Formula, Case, Functional, Remark, Electric quadrupole coupling constant C_Q of the O-17 nucleus [MHz], Asymmetry parameter of the nuclear quadrupole interaction
amorphous phase of InGaZnO4 (270 K/ps quench), "O atom (bonded to 1 In, 1 Ga and 2 Zn; 3.94 Å from the defect) at interstitial H (charge +1; as a hydroxyl; nearest metals Zn at 2.3 Å, Zn at 2.4 Å, Ga at 2.5 Å, Ga at 2.8 Å and In at 3.2 Å)", r2SCAN, such values missed their lab check; a learned potential made the glass, 3.76, 0.62